According to r²SCAN+rVV10, WTe2 in P-6m2 has an exfoliation energy of 20.2 meV/Å², a layer exfoliation energy (ΔE_exf) of 73 meV atom⁻¹, an exfoliation energy relative to a lower-energy bulk stacking of 22.9 meV/Å² and an IE (monolayer) of 4.88 eV.
According to r²SCAN+rVV10, trigonal Cl6 Li2 Te1 in P-31m, #162 has an exfoliation energy of 11.1 meV/Å², a layer exfoliation energy (ΔE_exf) of 43 meV atom⁻¹ and an IE (monolayer) of 7.58 eV.
At the r²SCAN+rVV10 level, orthorhombic Au2 Ca1 S4 Sn1 in I222, #23 shows an exfoliation energy of 24.3 meV/Å², a layer exfoliation energy (ΔE_exf) of 139 meV atom⁻¹ and an IE (monolayer) of 6.67 eV.
At the r²SCAN+rVV10 level, trigonal Cl2 Mn2 S1 in P-3m1, #164 shows an exfoliation energy of 14.5 meV/Å², a layer exfoliation energy (ΔE_exf) of 34 meV atom⁻¹, an IE (monolayer) of 6.61 eV and an electron affinity EEA of the free-standing monolayer of 4.14 eV.
At the r²SCAN+rVV10 level, orthorhombic At1 O2 Ta1 in Cmcm, #63 shows an exfoliation energy of 19.1 meV/Å², a layer exfoliation energy (ΔE_exf) of 35 meV atom⁻¹ and an IE (monolayer) of 4.88 eV.
At the r²SCAN+rVV10 level, monoclinic Cl6 Y1 Yb1 in C2, #5 shows an exfoliation energy of 9.8 meV/Å², a layer exfoliation energy (ΔE_exf) of 49 meV atom⁻¹, an IE (monolayer) of 8.44 eV and an electron affinity EEA of the free-standing monolayer of 7.66 eV.
At the r²SCAN+rVV10 level, rhombohedral O6 Te1 Ti1 Tl2 in R3, #146 shows an exfoliation energy of 16.9 meV/Å², a layer exfoliation energy (ΔE_exf) of 40 meV atom⁻¹, an IE (monolayer) of 5.90 eV and an electron affinity EEA of the free-standing monolayer of 3.45 eV.
At the r²SCAN+rVV10 level, orthorhombic ordered ZrSe1.5S0.5 in Pmn21, #31 shows an exfoliation energy of 17.2 meV/Å², a layer exfoliation energy (ΔE_exf) of 70 meV atom⁻¹, an electrostatic potential step across the monolayer of 0.04 eV and a layer thickness between outermost atomic planes of 3.17 Å.
According to r²SCAN+rVV10, orthorhombic Ca2 Rh1 Y1 in Amm2, #38 has an exfoliation energy of 61.8 meV/Å², a layer exfoliation energy (ΔE_exf) of 233 meV atom⁻¹, a Fermi-level DOS of the isolated layer of 0.43 per eV per atom, an electrostatic potential step across the monolayer of 0.08 eV and a layer thickness between outermost atomic planes of 5.27 Å.
According to r²SCAN+rVV10, orthorhombic C8H7BF3K in Pca21, #29 has an exfoliation energy of 11.7 meV/Å², a layer exfoliation energy (ΔE_exf) of 7 meV atom⁻¹, an IE (monolayer) of 5.41 eV, an electron affinity EEA of the free-standing monolayer of 1.99 eV and a layer thickness between outermost atomic planes of 18.40 Å.
According to r²SCAN+rVV10, PbInS2Br in P21/m has an exfoliation energy of 21.1 meV/Å², a layer exfoliation energy (ΔE_exf) of 94 meV atom⁻¹ and an IE (monolayer) of 6.33 eV.
At the r²SCAN+rVV10 level, monoclinic Cr1 Nb2 S6 in C2/m, #12 shows an exfoliation energy of 20.5 meV/Å², a layer exfoliation energy (ΔE_exf) of 68 meV atom⁻¹, an exfoliation energy relative to a lower-energy bulk stacking of 22.3 meV/Å², a Fermi-level DOS of the isolated layer of 0.30 per eV per atom and a work function W of the 2D sheet of 5.60 eV.